Calculated properties

crystal & case & theory & remark & Ti-N bond length (min) [Å] & longest Ti-N bond distance [Å] & surface–adsorbate Ti–Cl bond length [Å] \\
\hline
clean TiN(100) & surface Ti atom (bonded to 5 N, and to Cl of the adsorbate; 0.1 Å below the adsorbate-free surface's top heavy atom; one of 2 alike) beside reacted SiH2Cl2 (split into ClH2Si (on Ti) and Cl (on Ti)), coverage 0.86 per nm² & r2SCAN+rVV10 & other products may be lower & 2.08 & 2.13 & 2.60 \\